Q: What does r²SCAN give for MgRh on α-Ga2O3(0001)?
A: The interfacial energy is 0.31 J/m^2.

Task: estimate the r²SCAN result for VPt3 on β-Ga2O3(100).
Answer: interfacial energy 1.90 J/m^2

Q: What does r²SCAN give for the BeTe(001)/K interface?
A: The interfacial energy is -1.79 J/m^2.

Task: estimate the r²SCAN result for the ZnO(0001)/PtGa2 interface.
Answer: interfacial energy 0.97 J/m^2

Task: estimate the r²SCAN result for the GaSb(100)/NiAl interface.
Answer: interfacial energy 1.39 J/m^2

Q: What does r²SCAN give for the SiGe(100)/Ti2In5 interface?
A: The interfacial energy is 0.88 J/m^2.

Task: estimate the r²SCAN result for the 3C-SiC(100)/Ti interface.
Answer: interfacial energy 0.36 J/m^2

Q: What does r²SCAN give for the Si(111)/ReO3 interface?
A: The interfacial energy is -3.71 J/m^2.

Q: What does r²SCAN give for the AlAs(001)/Zr3Ir interface?
A: The interfacial energy is -0.12 J/m^2.

Q: What does r²SCAN give for the Ga2AsSb(001)/NbNi3 interface?
A: The interfacial energy is 0.93 J/m^2.

Task: estimate the r²SCAN result for the Ge(111)/Re3B interface.
Answer: interfacial energy 1.44 J/m^2

Q: What does r²SCAN give for the Ge(110)/La3Sn7 interface?
A: The interfacial energy is 0.14 J/m^2.

Q: What does r²SCAN give for the InGaAs2(001)/Os interface?
A: The interfacial energy is 1.83 J/m^2.

Q: What does r²SCAN give for the Ge(100)/Lu interface?
A: The interfacial energy is -3.52 J/m^2.

Task: estimate the r²SCAN result for the GaSb(100)/Sc3RuC4 interface.
Answer: interfacial energy 0.01 J/m^2

Task: estimate the r²SCAN result for the 6H-SiC(0001)/Mo2B interface.
Answer: interfacial energy 2.36 J/m^2